Calculated properties

| compound | symmetry | system | experimental value | functional | result |
|---|---|---|---|---|---|
| BaAgAs | P6₃/mmc | - | - | r²SCAN+rVV10 | bulk elastic modulus 53 GPa |
| MnPd₄Ag(001) surface | P4/mmm | - | - | r2SCAN | E_surf 1.3 J m-2 |
| K₂O (dipotassium monoxide) | P6₃/mmc | - | - | r2SCAN | ε∞ (r2SCAN) 3.09 |
| ordered Ga₀.₈Al₀.₂As | I4̄ | - | Ga0.8Al0.2As (alloy, F-43m): band gap 1.7 eV (film, host layers of quantum well solar cell) | HSE06 | computed min. direct gap 1.67 eV |
| Sc6ZnGaC2 | Fm-3m | - | - | r2SCAN | bulk elastic modulus 103 GPa |
| Fe3Ni13 | P-6m2 | - | - | r2SCAN | shear modulus of elasticity 102 GPa; modulus of elasticity in tension 263 GPa |
| ZrTa2O6 | Pbcn | - | - | HSE06 | computed band gap 1.1 eV |
| CuFeS2 | I-42d | (103) surface | - | r2SCAN | E_surf 0.8 J m-2 |
| hexagonal yttrium manganate | P6₃cm | double counting: following, kelvin: 600 | - | r²SCAN+DMFT at 600 K | minimum of the magnetic-ion character at the VBM and at the CBM (DMFT, 0 if gapless or if the gap is set by a wide band) 62 % |
| AlGe₅Bi₂ | R3̄m | - | - | r²SCAN+rVV10 | ΔHf 0.1 eV/atom |
| CoPdAs | P6̄2m | - | - | r2SCAN | Allen-Dynes logarithmic average frequency ωln calculated with the r2SCAN functional 17.0 meV; λ⟨ω²⟩ (r2SCAN) 66 meV² |
| Ni2Pd4Ag | I4/mmm | (107) surface | - | r2SCAN | vacuum work function 4.7 eV |
| CsCe(BO₃)(CO₃) | P1̄ | - | - | HSE06 | computed band gap 3.1 eV |
| MnHf₂MoN₂ | Pmma | - | - | r2SCAN | net spin moment 0.0 μB per atom |
| YRhGaSb₃ | P3̄m1 | - | - | r²SCAN+rVV10 | net spin moment 0.0 μB per atom |
| Zr₃PtB₃ | P2/m | - | - | r2SCAN | ρ 8.74 g/cc; formation energy ΔEcp relative to the most competing phases 92 meV/atom; cohesive energy (E_coh) 6.84 eV/atom; density of states at the Fermi level 0.44 per eV per atom |
| Ba₃Sr₂La₁₀Al₆Mo₄O₃₅ | Immm | - | - | r2SCAN | ρ 6.55 g/cc; formation energy ΔEcp relative to the most competing phases 78 meV/atom; cohesive energy (E_coh) 6.42 eV/atom |
| RbTiTe2 | C2/m | - | - | r2SCAN | ρ 3.92 g/cc; formation energy ΔEcp relative to the most competing phases 9 meV/atom; cohesive energy (E_coh) 3.55 eV/atom |
| K₂Sn₂Se₃ | P2₁3 | - | - | HSE06 | computed band gap 2.4 eV |
| CaZnZrS₄ | P4₁22 | - | - | r2SCAN | computed band gap 1.0 eV |
| Sc₂TiAl | Pbcm | - | - | r2SCAN | maximum magnetic moment on an individual atom 1.21 μB; saturation magnetisation μ_0M_s 0.00 T; unsigned degree of spin polarisation at EF 0.00 %; energy change from FM to the most stable non-FM ordering -8 meV per magnetic atom |
| Ta₃V | Immm | - | - | r2SCAN | net spin moment 0.0 μB per atom |
| YCrMoN₄ | P1̄ | - | - | r2SCAN | maximum magnetic moment on an individual atom 1.48 μB; saturation magnetisation μ_0M_s 0.00 T; energy change from FM to the most stable non-FM ordering -9 meV per magnetic atom |
| YCoHfN₃ | C2/m | - | - | r2SCAN | ΔHf -1.2 eV/atom |